[r2SCAN] Sc3Au2Cu (#123), (1 0 1) slab, 9.4 Å film: surface energy γ = 1.61 J m⁻²
[HSE06] fcc Ag, substitutional Ir atom, 1 in 27 (remark: doubtful): electronic density of states near the Fermi level (within about 0.4 eV) = 0.215 states/eV per atom